CuSnBi (F$\bar{4}$3m), neutral Bi on the Sn site, 24-atom supercell | vdW-DF2 | calculated occupied-unoccupied gap: 0.000 eV
InPO$_{4}$ (I4$_{1}$/amd), neutral P vacancy, 36-atom supercell | HSE | calculated occupied-unoccupied gap: 2.124 eV | total spin moment m$_{s}$ of the cell: 1 μB | highest spin magnetic moment among all atomic sites: 0.791 μB
Cd2HgZn3S6 (P3m1), neutral Li interstitial, 36-atom cell | HSE | calculated occupied-unoccupied gap: 0.000 eV
CuSiO$_{3}$ (Pmma), Ag at the Cu position, 1 in every 8 substituted | HSE (remark: not the ground state) | calculated occupied-unoccupied gap: 2.683 eV | total spin moment m$_{s}$ of the cell: 6 μB | highest spin magnetic moment among all atomic sites: 0.780 μB